Calculated properties

According to r²SCAN shifted to the HSE06 gap, Ca5 Ga2 P6 (space group Pbam) has a refractive index extrapolated to infinite wavelength of 3.00, an ε_inf of 9.01, an optical constant n at 589 nm of 3.53, a zero-frequency electronic birefringence Δn(0) of 0.204, a refractive-index anisotropy at 589 nm of 0.628 and a lowest photon energy with direct absorption coefficient α_dir ≥ 1 μm⁻¹ of 1.63 eV. At the DFT (r2SCAN) level, CaNi2As2 (space group I4/mmm) shows a λ at the reflectance dip of 430 nm and a reflectance at the dip minimum of 29 %. According to DFT (r2SCAN), BaNi2N4 (space group Cmmm) has a Vzz at the Ba nucleus of -5.37 ×10²¹ V/m², an asymmetry parameter of the electric field gradient at Ba of 0.64, a magnitude of CQ(Ba) of 30.7 MHz, a highest Ba NQR frequency of 16.3 MHz, a Vzz at the Ni nucleus of 2.86 ×10²¹ V/m² and an asymmetry parameter of the electric field gradient at Ni of 0.65. According to r²SCAN+rVV10, Ag2 Sn1 Te4 Zn1 (space group I-42m) has a Vzz at the Ag nucleus of -2.96 ×10²¹ V/m², an asymmetry parameter of the electric field gradient at Ag of 0.00, a Vzz at the Zn nucleus of 0.47 ×10²¹ V/m², an asymmetry parameter of the electric field gradient at Zn of 0.00, a magnitude of CQ(Zn) of 1.37 MHz and a highest Zn NQR frequency of 0.412 MHz. At the DFT (r2SCAN) level, Ir2 Sc1 Ti1 (space group P4/mmm) shows an abs. cross section per particle volume (small sphere in water, 400–700 nm) of 10 μm²/μm³ and an abs. cross section per particle volume (small sphere in water, 700–1350 nm) of 4.5 μm²/μm³. According to DFT (r2SCAN), Au1 Ba1 Si3 Y1 (space group Fmmm) has an electronic density of states at the Fermi level N(EF) of 0.41 per eV per atom. At the r²SCAN + spin-orbit coupling level, ordered CuIn0.5Al0.5Se1.5S0.5 (space group P1) shows an energy separation between the VBM and the split-off band of 0.070 eV, a valence-band spin splitting of 0.00 meV, a spin-splitting parameter α of the valence band of 0.20 eV Å, a conduction-electron spin splitting of 0.00 meV and a k-linear conduction-band spin-splitting coefficient of 0.17 eV Å. According to DFT (r2SCAN), the 119Sn Mössbauer resonance in Ag1 S4 Sn1 Zr1 (space group Imma) has a δIS (Sn, rel. to CaSnO3 or SnO2) of 2.40 mm/s, a Sn Mössbauer ΔEQ of 0.15 mm/s, a Vzz at the Sn nucleus of -1.76 ×10²¹ V/m² and an asymmetry parameter of the electric field gradient at Sn of 0.48. At the DFT (r2SCAN) level, FeRh2Pt8 (space group C2/m) shows a net spin moment of 0.68 μ_B/atom. According to DFT (r2SCAN), Rh2GaSi (space group P4/mmm) has a 11 component of the elastic stiffness tensor in Voigt notation of 397 GPa, a 12 component of the elastic stiffness tensor in Voigt notation of 99.4 GPa, a 13 component of the elastic stiffness tensor in Voigt notation of 151 GPa, a 33 component of the elastic stiffness tensor in Voigt notation of 287 GPa, a 44 component of the elastic stiffness tensor in Voigt notation of 17.3 GPa and a 66 component of the elastic stiffness tensor in Voigt notation of 39.2 GPa. According to r²SCAN+rVV10, Rb2 Te2 Zn1 (space group Ibam) has a me* of 1.00 m_e. At the DFT (r2SCAN) level, Am1 F5 Ra1 (space group C2/c) shows an E_form of -4.07 eV per atom.